First-principles data

- Al23GdSi6O48 (Pm, #6): r2SCAN meta-GGA bulk modulus B_0 202 GPa
- YLiC3Te2 (P21/m, #11): r2SCAN+rVV10 bulk modulus B_0 57 GPa
- Ag4Ba4Cs (Pmmn, #59): r2SCAN+rVV10 bulk modulus B_0 11 GPa
- Mn4GeSb (P4mm): r2SCAN meta-GGA bulk modulus B_0 64 GPa
- YLa2O4Br (P4/mmm, #123): r2SCAN meta-GGA bulk modulus B_0 61 GPa
- TiS3 (P21/m, #11): r2SCAN+D3 bulk modulus B_0 45 GPa
- B2O3 (Cmcm, #63): r2SCAN meta-GGA bulk modulus B_0 51 GPa; vs measured: B2O3 (amorphous): bulk modulus = 12.1 GPa (293 K)
- Pt4Co5 (Cmcm, #63): r2SCAN meta-GGA bulk modulus B_0 228 GPa
- Ti3WC4 (P63/mmc): r2SCAN meta-GGA bulk modulus B_0 296 GPa
- Sc2PS (R-3m, #166): r2SCAN+rVV10 bulk modulus B_0 104 GPa
- Ti2Na2Ge2O (I4/mmm, #139): r2SCAN meta-GGA bulk modulus B_0 60 GPa
- Ir6ZnAl5 (P4/mmm): r2SCAN meta-GGA bulk modulus B_0 249 GPa
- Co2GdAsN (Cmcm, #63): r2SCAN meta-GGA bulk modulus B_0 149 GPa
- Pt2Ta3B4 (Immm, #71): r2SCAN meta-GGA bulk modulus B_0 298 GPa
- HfZr2Ge (P42/n): r2SCAN meta-GGA bulk modulus B_0 120 GPa
- Nb12Sb7Te21 (R3m, #160): r2SCAN meta-GGA bulk modulus B_0 97 GPa
- AuZnAgSiTe4 (I-4, #82): r2SCAN meta-GGA bulk modulus B_0 51 GPa
- MgInO5P (Pnma, #62): r2SCAN+rVV10 bulk modulus B_0 103 GPa
- CuTiGe (P4/nmm, #129): r2SCAN meta-GGA bulk modulus B_0 147 GPa
- NiAs-type SnAu: r2SCAN+rVV10 bulk modulus B_0 92 GPa
- Ga2MgN2 (P63/mmc, #194): r2SCAN meta-GGA bulk modulus B_0 151 GPa
- Li6SrPb2O6 (R-3): r2SCAN meta-GGA bulk modulus B_0 65 GPa
- Co3FeY2Ce2Si4 (Cmm2, #35): r2SCAN meta-GGA bulk modulus B_0 77 GPa
- Hf11N12 (P-3m1, #164): r2SCAN meta-GGA bulk modulus B_0 254 GPa